Simulation summary

Compound & Space group & System & Method & Remark & Result \\
\hline
bismuth selenide & #2 & neutral Bi-site vacancy (VBi) (site 2 of 2), 30 atoms per supercell & r²SCAN & - & mean radial displacement of the defect's first coordination shell (positive outward) 0.034 Å; maximum atomic displacement in the host lattice 0.622 Å \\
InGa5AlAs7 & R3m & neutral As vacancy (site 5 of 7), 42-atom cell & r²SCAN & - & mean radial displacement of the defect's first coordination shell (positive outward) -0.298 Å; maximum atomic displacement in the host lattice 0.501 Å \\
Rh1 Sb2 Zr6 & #157 & neutral Rh-on-Sb antisite (RhSb), 27 atoms per supercell & r²SCAN & - & mean radial displacement of the defect's first coordination shell (positive outward) -0.042 Å; maximum atomic displacement in the host lattice 0.147 Å \\
CoPdAs6 & C2/m & neutral Pd vacancy, 32-atom cell & r²SCAN & - & mean radial displacement of the defect's first coordination shell (positive outward) -0.112 Å; maximum atomic displacement in the host lattice 0.179 Å \\
Al1 Ga2 N5 Sc2 & #12 & neutral Sc-on-Ga antisite (ScGa), 30 atoms per supercell & HSE06 & - & mean radial displacement of the defect's first coordination shell (positive outward) 0.041 Å; maximum atomic displacement in the host lattice 0.063 Å \\
Ag1 Au4 Sr2 Zn3 & #115 & neutral Au-site vacancy (VAu) (site 3 of 3), 30 atoms per supercell & r²SCAN & - & mean radial displacement of the defect's first coordination shell (positive outward) -0.528 Å; maximum atomic displacement in the host lattice 0.975 Å \\
Ga3AlAs2Sb2 & Pm & neutral Al-on-Sb antisite (next to 4 Ga), 32-atom cell & r²SCAN & - & mean radial displacement of the defect's first coordination shell (positive outward) -0.121 Å; maximum atomic displacement in the host lattice 0.169 Å \\
TiFePt2 & P4/mmm & neutral Pt vacancy, 32-atom cell & r²SCAN & doubtful & mean radial displacement of the defect's first coordination shell (positive outward) -0.038 Å; maximum atomic displacement in the host lattice 0.081 Å \\
C2 Ge7 Si7 & #8 & neutral Ge-site vacancy (VGe) (site 3 of 7), 32 atoms per supercell & r²SCAN & doubtful: a label or description may not fit the structure that was computed & mean radial displacement of the defect's first coordination shell (positive outward) -0.572 Å \\
TaNb5Ir2 & P-4m2 & neutral Nb vacancy (site 1 of 2), 32-atom cell & r²SCAN & - & mean radial displacement of the defect's first coordination shell (positive outward) -0.031 Å; maximum atomic displacement in the host lattice 0.146 Å \\
C6 Nb3 V2 W1 & #6 & neutral Nb-site vacancy ($\mathrm{v_{Nb}}$) (site 2 of 3), 24 atoms per supercell & r²SCAN & - & mean radial displacement of the defect's first coordination shell (positive outward) 0.000 Å; maximum atomic displacement in the host lattice 0.218 Å \\
Co2 Fe1 Ga4 & #139 & neutral Fe-on-Ga antisite (FeGa), 28 atoms per supercell & r²SCAN & doubtful & mean radial displacement of the defect's first coordination shell (positive outward) 0.015 Å; maximum atomic displacement in the host lattice 0.076 Å \\